Computed values

compound, symmetry, system, functional, remark, surface energy [J/m2]
TiCoSi4 (11-20), #166, 3.6-Å-thick slab, SCAN+rVV10, doubtful: it includes the strain energy of another functional's geometry, 1.86
MgPt2Ni (1 0 0), #139, 7.8-Å-thick slab, HSE06 hybrid DFT, doubtful: it includes the strain energy of another functional's geometry, 1.72
Y3PS2 (11-20), #164, 3.9-Å-thick slab, DFT (PBEsol), -, 1.29
MgHfZrPd (1 1 0), #99, 9.2-Å-thick slab, DFT (PBEsol), -, 1.66
HfPdCu (1 1 0), #123, 4.7-Å-thick slab, OFR2, doubtful: it includes the strain energy of another functional's geometry, 1.68
Zn3SSeTe, Imm2, "(100) surface, 8.1 Å film", HSEsol, doubtful: it includes the strain energy of another functional's geometry, 0.37
Cd3Zn2S5, C2, "(100) surface, 4.5 Å film", r²SCAN+D4, doubtful: it includes the strain energy of another functional's geometry, 0.81
V8Ru (1 0 1), #139, 11.2-Å-thick slab, WC, doubtful: it includes the strain energy of another functional's geometry, 3.03
alpha-TiAu (1 0 0), -, 9.9-Å-thick slab, r2SCAN meta-GGA, -, 2.00
Ru2CoAl3, P-3m1, "(11-20) surface, 10.4 Å film", DFT (PBEsol), -, 2.53
L12 TiRh3 (1 1 1), -, 13.2-Å-thick slab, DFT-LDA, doubtful: it includes the strain energy of another functional's geometry, 2.62
HfW2TiO8 (0 0 1), #71, 3.4-Å-thick slab, BEEF-vdW, doubtful: it includes the strain energy of another functional's geometry, 1.31
PtIn5 (1 0 0), #11, 12.5-Å-thick slab, HISS, doubtful: it includes the strain energy of another functional's geometry, 0.61
LaNi3Si2 (10-10), #194, 3.4-Å-thick slab, r2SCAN meta-GGA, -, 1.96
NbW2Mo4 (1 1 0), #107, 11.1-Å-thick slab, r²SCAN+SOC, doubtful: it includes the strain energy of another functional's geometry, 3.12
Mg3Y3IrPt2 (10-10), #189, 12.6-Å-thick slab, HSE06 hybrid DFT, doubtful: it includes the strain energy of another functional's geometry, 1.19
Y3PtIn3Sn2, P-62m, "(10-10) surface, 13.0 Å film", r2SCAN meta-GGA, -, 0.67
Y4C2Te (11-20), #166, 7.4-Å-thick slab, DFT (PBEsol), -, 1.05
La3Pd2CuAl3 (10-10), #189, 6.3-Å-thick slab, HSE06 hybrid DFT, doubtful: it includes the strain energy of another functional's geometry, 1.11
eta-trimanganese dinitride (1 1 0), -, 4.0-Å-thick slab, r2SCAN meta-GGA, not the ground state, 1.15
PrCu2Sn2, P4/nmm, "(100) surface, 4.4 Å film", PBEsol+SOC, -, 1.00
Ti2Fe, I4/mmm, "(100) surface, 8.9 Å film", DFT (PBEsol), -, 2.63
NbAu2 (10-10), #191, 12.0-Å-thick slab, HSEsol+SOC, doubtful: it includes the strain energy of another functional's geometry, 2.52
Fe3Al5 (1 1 0), #123, 4.1-Å-thick slab, PET-OMat-S (machine-learned potential), -, 1.64